We ran r2SCAN ΔSCF on B on Al's site next to Ca on Al's site in wurtzite AlN (P63mc) (charge -1, atom: Ca with 5 N at 2.20 to 2.77 Å, part of the defect) (remark: such values missed their lab check, which had only other elements) and found that its core-level Ca 2p binding-energy shift (relative to Ca on Al's site at charge -1) is 0.25 eV, its initial-state part of the Ca 2p shift (relative to Ca on Al's site at charge -1) is 0.26 eV and its final-state (screening) part of the Ca 2p shift (relative to Ca on Al's site at charge -1) is -0.01 eV.